Computed values

crystal & system & method & result \\
\hline
dimer-reconstructed Si(100)-(2×1) surface with each dimer atom capped by one H & etch step (*Si)SiF3 → *SiF + SiF2(g) (SiF2 leaving; once the site has reacted with 2 HF), A = 1.18 nm² per surface cell & r2SCAN+rVV10 & r(Si-F) at the TS, bond formed 1.92 Å; interatomic Si-F distance in the activated complex (bond cleaved by the reaction) 1.84 Å; Si···Si separation in the transition state, a bond that is broken 2.61 Å; lower bound on the magnitude of the transition-state imaginary frequency 197 cm-1 \\
trimethylsilyl-passivated SiO2 (101) surface (α-cristobalite model) with 2.4 ≡Si-O-SiMe3 and 2.4 OH per nm² & etch step (*O)Si(CH3)3 + HF(g) + NH3(g) → *OH + NH3(g) + SiF(CH3)3(g) (HF breaking the last Si-O back bond, with NH3 as the proton's relay), A = 1.63 nm² per surface cell & r2SCAN+rVV10 & r(Si-F) at the TS, bond formed 1.72 Å; r(N-H) at the TS, bond formed 1.04 Å; r(O-H) at the TS, bond formed 2.10 Å; interatomic F-H distance in the activated complex (bond cleaved by the reaction) 1.68 Å; interatomic N-H distance in the activated complex (bond cleaved by the reaction) 1.03 Å; interatomic Si-O distance in the activated complex (bond cleaved by the reaction) 1.96 Å \\